Simulation summary

* Hf8In3GaC4 (Imm2, #44): r²SCAN formation energy -0.87 eV/atom
* Ga5N2P2As (Imm2, #44), S_N center (site 2 of 2), 1/10 substitution: HSE06 calculated widest gap near the Fermi level 1.182 eV, calculated gap between filled and empty levels 0.000 eV
* W3MoC4 (Imm2, #44), (100) surface, 7.2-Å-thick slab: WC (remark: doubtful: it includes the strain energy of another functional's geometry) surface energy 4.12 J/m2
* VSn3SSe7 (Cm, #8), two-dimensional crystal, layer count 1: rVV10 density of states within about 0.2 eV of the Fermi level 0.260 states/eV per atom, spin polarisation near the Fermi level 39.37 %, largest spin moment on one atom 0.785 μB
* Pd2Sn (P-62m), (10-10) surface, 12.8 Å film: r²SCAN mean distance to the nearest neighbour 2.679 Å, distance between the film's outermost nuclei 10.89 Å, shortest distance between two atoms 2.613 Å
* CsCuCdSeS (C2/m): vdW-DF-cx+U (remark: doubtful: it includes the strain energy of another functional's geometry) energy of mixing from CsCuCdSe2 and CsCuCdS2 in the Cmme structure 3.772 meV/atom
* Fe2Pt9Ag (P4/mmm, #123), V_Ag⁰ center, 48-atom cell, chemical potentials of the pure elements: MACE-MPA-0 (machine-learned potential) formation energy 0.74 eV
* Hf3RhCoCuAl3 (P-6, #174): r²SCAN lattice constant a 7.097 Å, lattice constant c 3.301 Å
* Hg2Zn3S4Se (I-4m2, #119): LDA (remark: doubtful: it includes the strain energy of another functional's geometry) formation energy -0.53 eV/atom
* rhombohedral indium oxide, Au_In center, 1/12 substitution: r²SCAN substitution energy 5.79 eV
* Nb2B3 (C2/c, #15), Hf_Nb center (12-fold site), 1/20 substitution: r2SCAN+SOC density of states within about 0.4 eV of the Fermi level 0.270 states/eV per atom
* Pd2NiSn4 (R-3m, #166), (10-11) surface, 7.2-Å-thick slab: HSE06 calculated band gap 0.00 eV
* WPd12 (Im-3, #204), (001) surface, 7.3-Å-thick slab: HSE06 density of states within about 0.2 eV of the Fermi level 0.476 states/eV per atom
* CoMoAs2 (P63/mmc), (10-10) surface, 5.9 Å film: r²SCAN mean distance to the nearest neighbour 2.353 Å, distance between the film's outermost nuclei 4.729 Å, shortest distance between two atoms 2.259 Å
* HfTaB4 (P6/mmm, #191), Hf_Ta⁰ center, periodic cell with 54 atoms: LDA density of states within about 0.4 eV of the Fermi level 0.211 states/eV per atom
* RbLiCl2 (Cmcm, #63), (100) surface, 6.1-Å-thick slab: HSEsol calculated smallest direct gap 5.630 eV
* Zr3CN2 (P-6m2, #187), Si_C center, 1/6 substitution: GGA-PBEsol substitution energy 2.77 eV
* ZrSnS3Se (Cm): rev-vdW-DF2 formation energy -1.00 eV/atom
* Mg2ZnN2 (I4/mmm, #139), (110) surface, 8.8-Å-thick slab: HSE06 ionization energy 4.87 eV
* Mg2Ir3Zn3 (Amm2, #38), (010) surface, 17.8-Å-thick slab: HSE06 density of states within about 0.2 eV of the Fermi level 0.270 states/eV per atom
* GaBP2 (P3m1, #156), V_Ga⁰ center (site 2 of 2), 32-atom cell, chemical potentials of the pure elements: LDA (remark: doubtful: it includes the strain energy of another functional's geometry) formation energy 1.67 eV
* BaPdNiGa (R3m, #160): GGA-PBEsol bulk modulus 61 GPa
* PdTe5 (P2/m, #10), (100) surface, 20.3-Å-thick slab: HSE06 (remark: doubtful: it includes the strain energy of another functional's geometry) surface energy 0.27 J/m2
* KLiTe (P4/nmm, #129): HSE06 bulk modulus 21 GPa
* Y2Ru3PtSi4 (P-4m2, #115): r2SCAN-L density of states within about 0.4 eV of the Fermi level 0.441 states/eV per atom
* AgZnAsO4 (I-4, #82): r2SCAN+rVV10 mean electron effective mass 0.35 m_e
* ZnMn2SnO6 (R3, #146), Mn_Sn⁰ center, periodic cell with 40 atoms: SCAN0 calculated gap between filled and empty levels 2.316 eV, net spin moment of the cell 35 μB, largest spin moment on one atom 4.531 μB
* In2S5 (Cc, #9), V_S⁰ center (site 3 of 5), In-rich case, periodic cell with 28 atoms: r²SCAN formation energy -0.23 eV
* TaIrSi (Pnma, #62), Cd_Ta center, 1/8 substitution: r²SCAN density of states within about 0.4 eV of the Fermi level 0.343 states/eV per atom
* Zn2In3MnS8 (R-3m, #166): PET-OMat-S (machine-learned potential) volume 21.2 Å³/atom
* CeGa2 (P6/mmm, #191): GGA-PBEsol lattice constant a 4.222 Å, lattice constant c 4.121 Å, density 7.297 g/cm³, mean distance to the nearest neighbour 2.689 Å, shortest distance between two atoms 2.438 Å; vs lab value: a = 4.3, c = 4.31 Å (AlB2 type)
* Ag5Al (Cmmm, #65): HISS density of states within about 0.4 eV of the Fermi level 0.249 states/eV per atom